- As1 Sn1 in I4mm, lattice parameters set to SnP values: PBEsol basal-plane ρλ 8.909 10⁻¹⁶ Ω m², ρ_0 × λ (∥ c) 37.79 10⁻¹⁶ Ω m²
- Al1 Mo1 Rh1 Ru1 in P4mm, lattice parameters set to NbRuRhAl values: PBEsol basal-plane ρλ 8.051 10⁻¹⁶ Ω m², ρ_0 × λ (∥ c) 11.19 10⁻¹⁶ Ω m²
- tetragonal YC2: PBEsol basal-plane ρλ 11.63 10⁻¹⁶ Ω m², ρ_0 × λ (∥ c) 8.053 10⁻¹⁶ Ω m²
- Ir1 Mo3 in P-6m2: r2SCAN basal-plane ρλ 5.902 10⁻¹⁶ Ω m², ρ_0 × λ (∥ c) 8.978 10⁻¹⁶ Ω m²
- Ag2 Pt1 in P-3m1, lattice parameters set to PtCu2 values: r2SCAN basal-plane ρλ 7.109 10⁻¹⁶ Ω m², ρ_0 × λ (∥ c) 11.11 10⁻¹⁶ Ω m²
- C1 Hf2 N1 in P-3m1: r2SCAN basal-plane ρλ 22.29 10⁻¹⁶ Ω m², ρ_0 × λ (∥ c) 8.311 10⁻¹⁶ Ω m²
- B1 V2 in P-3m1: r2SCAN basal-plane ρλ 7.417 10⁻¹⁶ Ω m², ρ_0 × λ (∥ c) 16.04 10⁻¹⁶ Ω m²
- niccolite (NiAs), uniaxial [0001] strain of -1.5%: PBEsol basal-plane ρλ 7.926 10⁻¹⁶ Ω m², ρ_0 × λ (∥ c) 7.811 10⁻¹⁶ Ω m², elastic strain energy 1.750 meV atom⁻¹, axial stress under uniaxial loading (tensile positive) -2.679 GPa
- Cu in Fm-3m, +2.25% biaxial strain in the (001) plane, other dimensions held: r2SCAN basal-plane ρλ 6.749 10⁻¹⁶ Ω m², ρ_0 × λ (∥ c) 6.822 10⁻¹⁶ Ω m², elastic strain energy 11.46 meV atom⁻¹, average in-plane stress (tensile positive) 6.754 GPa
- rock salt HfN, uniaxial [001] strain of +3%: PBEsol basal-plane ρλ 6.455 10⁻¹⁶ Ω m², ρ_0 × λ (∥ c) 6.976 10⁻¹⁶ Ω m², elastic strain energy 16.79 meV atom⁻¹, axial stress under uniaxial loading (tensile positive) 15.13 GPa
- B2 Hf1 Nb1 in R-3m, lattice parameters set to HfNbC2 values: PBEsol basal-plane ρλ 8.993 10⁻¹⁶ Ω m², ρ_0 × λ (∥ c) 8.995 10⁻¹⁶ Ω m²
- gamma-TiAl, biaxial ε_∥ = -3%, (001) plane: r2SCAN basal-plane ρλ 7.886 10⁻¹⁶ Ω m², ρ_0 × λ (∥ c) 10.28 10⁻¹⁶ Ω m², average in-plane stress (tensile positive) -5.946 GPa